Calculated properties

Calculations on GaPt$_2$YGe(100) (P4/nmm) (6.2 Å thick film) with r²SCAN+SOC (remark: doubtful: it includes the strain energy of another functional's geometry) yield a surface formation energy of 1.34 J m-2.
Calculations on Hf$_2$Y$_2$N$_3$(001) (C2/m) (5.5 Å thick film) with HSE06 (remark: doubtful: it includes the strain energy of another functional's geometry) yield a surface formation energy of 1.86 J m-2.